HSE06 predicts that SnOsNbLi [#216] has a max. Γ phonon freq. (computed cell) of 423.9 cm⁻¹.
HISS gives LiNbO3-type ZnGeO3 [R3c] a max. Γ phonon freq. (computed cell) of 810.6 cm⁻¹.
r2SCAN predicts that Rb2CaSnO4 [P2/m] has a max. Γ phonon freq. (computed cell) of 523.3 cm⁻¹.
r2SCAN predicts that ordered Mg0.5Zn0.5Zr0.5Ti0.5N2 [#10] has a max. Γ phonon freq. (computed cell) of 691.7 cm⁻¹.
r2SCAN gives Cs2SI4Br2 [#139] a max. Γ phonon freq. (computed cell) of 264.3 cm⁻¹.
PET-OMat-S (machine-learned potential) predicts that Pb2BaTe3 [#71] has a max. Γ phonon freq. (computed cell) of 128.4 cm⁻¹.
r2SCAN gives ZnCdSb2P2 [P1] a max. Γ phonon freq. (computed cell) of 417.9 cm⁻¹ and a mixing energy relative to CdSbP and ZnSbP in the C2 structure of 2.683 meV per atom.
LDA predicts that BiZnK2Cs2P [#160] has a max. Γ phonon freq. (computed cell) of 396.4 cm⁻¹.
r2SCAN predicts that InScRb2IBr5 [#1] has a max. Γ phonon freq. (computed cell) of 234.7 cm⁻¹ and a mixing energy relative to Rb2ScInI6 and Rb2ScInBr6 in the R-3 structure of -3.329 meV per atom.
SevenNet-l3i5+D3(BJ) (machine-learned potential) gives K3RbPd2O4 [Cm] a max. Γ phonon freq. (computed cell) of 491.6 cm⁻¹ and a mixing energy relative to Rb2PdO2 and K2PdO2 in the Immm structure of 5.197 meV per atom.
PET-OMAD-S (machine-learned potential) gives SnPbTeSe [#11] a max. Γ phonon freq. (computed cell) of 119.6 cm⁻¹.
rVV10 gives Ca2ClFAt2 [#115] a max. Γ phonon freq. (computed cell) of 287.2 cm⁻¹.